Simulation summary

With LDA, we obtain for tetragonal Sc-Mn-Pt compound ScMnPt$_2$ (space group P4/mmm) (-3.6% biaxial strain in the (001) plane) a density of states N(E) averaged over approximately E$_F$ ± 0.2 eV of 0.624 states/eV per atom, an avg. Fermi velocity v$_F$ of 3.749 10⁵ m/s, a near-E$_F$ spin polarization of -56.06 % and a maximum atom-resolved spin moment of 3.451 μB. Calculations on V4InAlC2 (space group P-6m2) with HSE06 yield a calculated bandgap energy of 0.00 eV.